DFT results

| Formula | Symmetry | Case | Functional | Volume [Å³ per atom] |
|---|---|---|---|---|
| Kr | P63/mmc | - | HSE06+D3 | 56 |
| Rb₂KCu₃Bi₂ | R-3m, no. 166 | - | PBEsol | 30 |
| CaLa2TiO6 | R-3 | - | PBEsol | 13 |
| Mg8SSe7 | P3m1 | - | HSE06 | 26 |
| Hf₂PtS₂Se₄ | Cm, no. 8 | +1% uniaxial strain along [001] | MACE-MPA-0+D3(BJ) (machine-learned potential) | 22 |
| Ti3Mo4 | I4/mmm | - | HSE06 | 16 |
| MgHg₃Se₂Te₂ | Cmm2, no. 35 | - | PBEsol | 31 |
| Fe₂CoPt | I4/mmm, no. 139 | - | EAM (force field) | 12 |